DFT results

orthorhombic Sc3Ga2Al3P8 in Cmm2, #35, +1.6% equibiaxial strain in (001), other strain components zero by PBEsol -> average electron effective mass 0.33 m_0
orthorhombic NbW2Pt2Al4 in C222, #21 by r2SCAN -> cell volume per atom 15.5 Å³ per atom